{"formula": "β-Si3N4", "case": "P_Si center, defect charge +1, conc. 1E20 cm-3, w/o free-carrier scattering, directional avg.", "xc": "PBEsol (partly with r²SCAN force constants) + T-matrix and Boltzmann transport", "remark": "the same calculation in r2SCAN missed its lab check on dopants that give free carriers; the defect's scattering is probably a little low; this method makes the pure crystal's conductivity far too high", "thermal resistivity increment ΔW (300 K) [m K/kW]": 0.54}